Crystal & Case & Functional & Remark & Result \\
\hline
reaction Ru(chd)(CO)3* + O* → Ru(cyclo[CH2CHCHCHCHCH])(CO)3* + OH* on Ru(10-11) & chd: 1,3-cyclohexadiene & harmonic transition-state theory on RPBE//rev-vdW-DF2 & a lower path, on which other bonds change too, may exist & log10 of the site-normalized forward rate constant in s⁻¹ at unit coverages, 200 °C -4.4; log10 of the site-normalized forward rate constant in s⁻¹ at unit coverages, 300 °C -1.4; log10 of the site-normalized forward rate constant in s⁻¹ at unit coverages, 400 °C 0.7; log₁₀(k_−1/s⁻¹), reverse step, per site with θ = 1 for each reacting adsorbate, T = 300 °C 0.3 \\
surface reaction CH3O* → HCHO* + H* on the Si-terminated MnP-type RhSi(011) surface (axes b < a < c) & - & harmonic transition-state theory on rev-vdW-DF2 & this method missed its lab check on barriers & base-10 logarithm of the forward reaction rate constant in s⁻¹ at 200 °C 0.4; base-10 logarithm of the forward reaction rate constant in s⁻¹ at 300 °C 2.4; base-10 logarithm of the forward reaction rate constant in s⁻¹ at 400 °C 3.8; log₁₀(k_−1/s⁻¹), reverse step, per site with θ = 1 for each reacting adsorbate, T = 300 °C 8.1 \\
AlH(CH3)2Br* + TiBr3* ⟶ Al(CH3)2Br* + TiHBr3* step at the Al-terminated γ-TiAl (110) slab & - & harmonic transition-state theory on r2SCAN+rVV10//rev-vdW-DF2 & the same calculation in rev-vdW-DF2 missed its lab check on barriers; a bond is so stretched that an adsorbate may be little more than its pieces; the energy of spin polarization is rev-vdW-DF2's; close to its periodic image, so may depend on the cell's size; the barrier may be far too high, as the path may not begin at the reactant's lowest pose; only an estimate, as no saddle converged; the slab's lower magnetic state isn't used & log10 of the site-normalized forward rate constant in s⁻¹ at unit coverages, 200 °C 7.3; log10 of the site-normalized forward rate constant in s⁻¹ at unit coverages, 300 °C 8.2; log10 of the site-normalized forward rate constant in s⁻¹ at unit coverages, 400 °C 8.8 \\
elementary step Ru(CH2C(CH)CH2)_ad → Ru_ad + CH2C(CH)CH2_ad on aluminum-terminated RuAl(100) & - & harmonic transition-state theory on RPBE//rev-vdW-DF2 & - & base-10 logarithm of the forward reaction rate constant in s⁻¹ at 200 °C 4.9; base-10 logarithm of the forward reaction rate constant in s⁻¹ at 300 °C 6.2; base-10 logarithm of the forward reaction rate constant in s⁻¹ at 400 °C 7.2; log₁₀(k_−1/s⁻¹), reverse step, per site with θ = 1 for each reacting adsorbate, T = 300 °C 5.9 \\
CH3F_ads → CH3_ads + F_ads on silicon-terminated TaSi2(10-12) & - & harmonic transition-state theory on optB88-vdW//rev-vdW-DF2 & the same calculation in rev-vdW-DF2 missed its lab check on barriers & base-10 logarithm of the forward reaction rate constant in s⁻¹ at 200 °C 5.1; base-10 logarithm of the forward reaction rate constant in s⁻¹ at 300 °C 6.3; base-10 logarithm of the forward reaction rate constant in s⁻¹ at 400 °C 7.2; log₁₀(k_−1/s⁻¹), reverse step, per site with θ = 1 for each reacting adsorbate, T = 300 °C -9.9; log10 of the fraction of gas-phase collisions with the surface that lead to reaction at 300 °C -5.5 \\
the reaction CH2CHCH* + O* → CH2CHC* + OH* on Rh(111) & - & harmonic transition-state theory on r2SCAN+rVV10//rev-vdW-DF2 & the same calculation in rev-vdW-DF2 missed its lab check on barriers; the slab's lower magnetic state isn't used & log10 of the site-normalized forward rate constant in s⁻¹ at unit coverages, 200 °C 0.4; log10 of the site-normalized forward rate constant in s⁻¹ at unit coverages, 300 °C 2.6; log10 of the site-normalized forward rate constant in s⁻¹ at unit coverages, 400 °C 4.2; log₁₀(k_−1/s⁻¹), reverse step, per site with θ = 1 for each reacting adsorbate, T = 300 °C 2.4 \\
acac loss from adsorbed AlH(acac), giving AlH* + acac*, on Ir(111) & acac: acetylacetonate & harmonic transition-state theory on r2SCAN+rVV10//rev-vdW-DF2 & the same calculation in rev-vdW-DF2 missed its lab check on barriers; the barrier may be far too high, as the path may not begin at the reactant's lowest pose; DFT didn't follow the whole path & base-10 logarithm of the forward reaction rate constant in s⁻¹ at 200 °C -8.5; base-10 logarithm of the forward reaction rate constant in s⁻¹ at 300 °C -4.8; base-10 logarithm of the forward reaction rate constant in s⁻¹ at 400 °C -2.2; log₁₀(k_−1/s⁻¹), reverse step, per site with θ = 1 for each reacting adsorbate, T = 300 °C 10.3 \\
Mo(NH3)F3(ad) → Mo(NH3)F2(ad) + F(ad) on β-Mo2N(001) (Mo/N-terminated) & - & harmonic transition-state theory on RPBE//rev-vdW-DF2 & - & base-10 logarithm of the forward reaction rate constant in s⁻¹ at 200 °C 9.6; base-10 logarithm of the forward reaction rate constant in s⁻¹ at 300 °C 10.1; base-10 logarithm of the forward reaction rate constant in s⁻¹ at 400 °C 10.5; log₁₀(k_−1/s⁻¹), reverse step, per site with θ = 1 for each reacting adsorbate, T = 300 °C 8.6 \\
dissociation step *CH3N(CH2)NH2 → *CH3NCH2 + *NH2 on the (110) facet of Mo & - & harmonic transition-state theory on RPBE//rev-vdW-DF2 & - & base-10 logarithm of the forward reaction rate constant in s⁻¹ at 200 °C 10.6; base-10 logarithm of the forward reaction rate constant in s⁻¹ at 300 °C 11.1; base-10 logarithm of the forward reaction rate constant in s⁻¹ at 400 °C 11.5; log₁₀(k_−1/s⁻¹), reverse step, per site with θ = 1 for each reacting adsorbate, T = 300 °C -10.6 \\
the reaction SiCl3* → SiCl2* + Cl* on W(110) & - & harmonic transition-state theory on RPBE//rev-vdW-DF2 & - & base-10 logarithm of the forward reaction rate constant in s⁻¹ at 200 °C 11.1; base-10 logarithm of the forward reaction rate constant in s⁻¹ at 300 °C 11.3; base-10 logarithm of the forward reaction rate constant in s⁻¹ at 400 °C 11.5; log₁₀(k_−1/s⁻¹), reverse step, per site with θ = 1 for each reacting adsorbate, T = 300 °C 6.7 \\
OH* → H* + O* on Co/Si-terminated CoSi(100) & - & harmonic transition-state theory on r2SCAN+rVV10//rev-vdW-DF2 & the same calculation in rev-vdW-DF2 missed its lab check on barriers; the energy of spin polarization is rev-vdW-DF2's; the slab's lower magnetic state isn't used & base-10 logarithm of the forward reaction rate constant in s⁻¹ at 200 °C 1.6; base-10 logarithm of the forward reaction rate constant in s⁻¹ at 300 °C 3.6; base-10 logarithm of the forward reaction rate constant in s⁻¹ at 400 °C 5.0; log₁₀(k_−1/s⁻¹), reverse step, per site with θ = 1 for each reacting adsorbate, T = 300 °C 5.1 \\
reaction SiCl2OCH(CH2N(CH3)2)(CH3)* → SiClOCH(CH2N(CH3)2)(CH3)* + Cl* on Ni/Si-terminated NiSi(010) (axes b < a < c) & - & harmonic transition-state theory on rev-vdW-DF2 & this method missed its lab check on barriers; the surface itself rearranges & base-10 logarithm of the forward reaction rate constant in s⁻¹ at 200 °C 6.8; base-10 logarithm of the forward reaction rate constant in s⁻¹ at 300 °C 7.9; base-10 logarithm of the forward reaction rate constant in s⁻¹ at 400 °C 8.7; log₁₀(k_−1/s⁻¹), reverse step, per site with θ = 1 for each reacting adsorbate, T = 300 °C 6.1 \\